Calculated properties

PBEsol gives Ti2MoRu in P4/mmm a Debye characteristic temperature from elastic data of 429.5 K. PBEsol gives Rh2PtSn in #123 a Debye characteristic temperature from elastic data of 357.3 K. r²SCAN predicts that CsScTe2 in #40 has a Debye characteristic temperature from elastic data of 81.74 K. PET-OMat-S (machine-learned potential) predicts that Mn8BC3 in P422 has a Debye characteristic temperature from elastic data of 527.2 K.